Calculated properties

1. amorphous ternary oxide containing indium and gallium in a mole ratio of 3 to 1, In atom (bonded to 5 O at 2.05 to 2.24 Å) (the higher in coupling of 2 such), non-defective cell, melt-quench realization 3: r2SCAN with semicore states (remark: such values missed their lab check, which had only other elements; a learned potential made the glass) ¹¹⁵In quadrupolar coupling constant C_Q 349 MHz
2. a-InGaZnO4 (cooling rate 270 K/ps), In atom (bonded to 5 O; 3.92 Å from the defect) at an O vacancy (charge 0; the missing O was bonded to 1 In and 2 Ga; nearest metals Ga at 1.7 Å, In at 2.0 Å, Ga at 2.1 Å, Ga at 3.0 Å and Zn at 3.3 Å): LAK on r2SCAN geometries (remark: such values missed their lab check, which had only other elements; a learned potential made the glass; the sign means little, as η is near 1) ¹¹⁵In quadrupolar coupling constant C_Q -101 MHz
3. amorphous In-Ga oxide (In:Ga = 2:1), In atom (bonded to 6 O; 3.08 Å from the defect) at interstitial H (charge -1; as a hydroxyl; nearest metals In at 2.4 Å, In at 2.5 Å, In at 2.6 Å, Ga at 2.8 Å and In at 3.1 Å): HSE06 on r2SCAN geometries (remark: such values missed their lab check, which had only other elements; a learned potential made the glass; the structure isn't a minimum in HSE06; it may ionize in a larger cell; metals trap two of the electrons, and in HSE06 such forms are almost never as stable as charge +1) ¹¹⁵In quadrupolar coupling constant C_Q 248 MHz
4. amorphous 4:1:1 indium-gallium-zinc oxide, In atom (bonded to 5 O; to 6 O without the defect; 2.54 Å from the defect) at an O vacancy (charge +2; the missing O was bonded to 4 In; nearest metals In at 2.3 Å, In at 2.3 Å, In at 2.5 Å, In at 2.6 Å and Ga at 3.7 Å): r²SCAN (remark: such values missed their lab check, which had only other elements; a learned potential made the glass) ¹¹⁵In quadrupolar coupling constant C_Q 106 MHz, ηQ 0.26
5. amorphous 5:1:3 indium-gallium-zinc oxide, In atom (bonded to 6 O; 3.05 Å from the defect) at interstitial H (charge +1; as a hydroxyl; nearest metals Zn at 2.4 Å, In at 2.5 Å, In at 2.8 Å, In at 3.0 Å and In at 3.1 Å): r²SCAN (remark: such values missed their lab check, which had only other elements; a learned potential made the glass) ¹¹⁵In quadrupolar coupling constant C_Q -128 MHz, ηQ 0.54
6. amorphous 2:1:1 indium-gallium-zinc oxide, In atom (bonded to 4 O; to 5 O without the defect; 2.22 Å from the defect) at an O vacancy (charge 0; the missing O was bonded to 3 In and 1 Zn; nearest metals Zn at 1.7 Å, In at 1.8 Å, In at 2.2 Å, In at 2.6 Å and Zn at 3.5 Å): HSE06 on r2SCAN geometries (remark: such values missed their lab check, which had only other elements; a learned potential made the glass) ¹¹⁵In quadrupolar coupling constant C_Q -263 MHz
7. amorphous 1:1:2 indium-gallium-zinc oxide, In atom (bonded to 5 O; 3.83 Å from the defect) at an O vacancy holding two H (charge +2; as one H on metal and a hydroxyl; the missing O was bonded to 3 In and 1 Zn; nearest metals Zn at 1.9 Å, In at 2.0 Å, In at 2.3 Å, In at 2.9 Å and Zn at 3.7 Å): r²SCAN (remark: such values missed their lab check, which had only other elements; a learned potential made the glass) ¹¹⁵In quadrupolar coupling constant C_Q 179 MHz, ηQ 0.62
8. amorphous 10:1:1 indium-gallium-zinc oxide, In atom (bonded to 5 O at 2.03 to 2.20 Å), non-defective cell, melt-quench realization 4: LAK on r2SCAN geometries (remark: such values missed their lab check, which had only other elements; a learned potential made the glass) ¹¹⁵In quadrupolar coupling constant C_Q -188 MHz
9. amorphous 3:1:2 indium-gallium-zinc oxide, In atom (bonded to 5 O; 3.54 Å from the defect) at an O vacancy (charge 0; the missing O was bonded to 1 In, 1 Ga and 2 Zn; nearest metals Ga at 1.8 Å, Zn at 1.9 Å, Zn at 2.4 Å, In at 2.5 Å and In at 3.4 Å): HSE06 on r2SCAN geometries (remark: such values missed their lab check, which had only other elements; a learned potential made the glass) ¹¹⁵In quadrupolar coupling constant C_Q 215 MHz
10. amorphous In2O3, In atom (bonded to 5 O at 2.10 to 2.20 Å), non-defective cell, melt-quench realization 1: LAK on r2SCAN geometries (remark: such values missed their lab check, which had only other elements; a learned potential made the glass) ¹¹⁵In quadrupolar coupling constant C_Q 166 MHz
11. amorphous 1:3:2 indium-gallium-zinc oxide, In atom (bonded to 5 O; 3.00 Å from the defect) at interstitial H (charge -1; as a hydroxyl; nearest metals Ga at 2.5 Å, Zn at 2.5 Å, Ga at 2.6 Å, In at 3.0 Å and Zn at 3.4 Å): r²SCAN (remark: such values missed their lab check, which had only other elements; a learned potential made the glass; metals trap two of the electrons, and in HSE06 such forms are almost never as stable as charge +1; the sign means little, as η is near 1) ¹¹⁵In quadrupolar coupling constant C_Q -216 MHz, ηQ 0.95
12. amorphous In-Ga-Zn oxide (In:Ga:Zn = 4:2:3), In atom (neighbours O at 2.02, 2.13, 2.17, 2.26 and 2.31 Å; H at 1.92 Å; nearest metal Ga at 3.10 Å; 1.92 Å from the defect) at an O vacancy holding one H (charge +1; as H on metal; the missing O was bonded to 3 In and 1 Zn; nearest metals In at 2.1 Å, In at 2.3 Å, Zn at 2.3 Å, In at 2.4 Å and Zn at 3.2 Å): r²SCAN (remark: such values missed their lab check, which had only other elements; a learned potential made the glass) ¹¹⁵In quadrupolar coupling constant C_Q 236 MHz, ηQ 0.75